Task: estimate the PET-OMat-S (machine-learned potential) result for a gallium-for-germanium substitution (next to 1 Ge and 3 Si) in ordered Sn₀.₁₂₅Ge₀.₂₅Si₀.₆₂₅ (P3m1) (1 of 8 replaced).
Answer: substitution energy E_sub 0.04 eV

Task: estimate the DFT (PBEsol) result for an indium-for-zinc substitution in ordered Zn₀.₂₅Cd₀.₇₅O (P-43m) (1 of 4 replaced) (remark: doubtful: it includes the strain energy of another functional's geometry).
Answer: substitution energy E_sub -0.60 eV

Task: estimate the DFT (PBEsol) result for a zinc-for-scandium substitution (site 5 of 5) in Sc₅InN₅Sb (P3m1) (1 of 15 replaced).
Answer: substitution energy E_sub 4.10 eV

Task: estimate the DFT (PBEsol) result for a sulfur-for-phosphorus substitution (site 2 of 2) in Ga₃P₂As (P3m1) (1 of 8 replaced).
Answer: substitution energy E_sub 0.43 eV

Task: estimate the SCAN result for a gallium-for-silicon substitution in HgSiN₂ (R3m) (1 of 7 replaced) (remark: doubtful: it includes the strain energy of another functional's geometry).
Answer: substitution energy E_sub 0.63 eV

Task: estimate the DFT (PBE) result for an aluminum-for-gallium substitution in GaInSc₂O₆ (R3) (1 of 4 replaced) (remark: doubtful: it includes the strain energy of another functional's geometry).
Answer: substitution energy E_sub -2.85 eV

Task: estimate the DFT (PBE) result for Li substituting for Mg in MgLaGa (P31m) (1 in 9) (remark: doubtful: it includes the strain energy of another functional's geometry).
Answer: substitution energy E_sub 0.15 eV

Task: estimate the DFT (PBEsol) result for a selenium-for-phosphorus substitution (next to 3 Al and 1 Ga) in AlGa₂P₃ (P6₃mc) (1 of 18 replaced).
Answer: substitution energy E_sub 0.59 eV

Task: estimate the revPBE+D3(BJ) result for an iodine-for-tellurium substitution (site 2 of 2) in Ga₃InTe₂S₂ (P3m1) (1 of 8 replaced) (remark: doubtful: it includes the strain energy of another functional's geometry).
Answer: substitution energy E_sub -0.30 eV

Q: What does r2SCAN meta-GGA give for a germanium-for-aluminum substitution in AlLaO₃ (Imma) (1 of 8 replaced)?
A: The substitution energy E_sub is 6.68 eV.

Task: estimate the DFT-LDA result for an antimony-for-tungsten substitution in WTaTe₄ (P-6m2) (1 of 4 replaced) (remark: doubtful: it includes the strain energy of another functional's geometry).
Answer: substitution energy E_sub 2.55 eV

Q: What does DFT (PBEsol) give for a magnesium-for-sodium substitution (site 2 of 2) in BiNa₂SbO₆ (R3) (1 of 8 replaced) (remark: doubtful: it includes the strain energy of another functional's geometry)?
A: The substitution energy E_sub is -1.83 eV.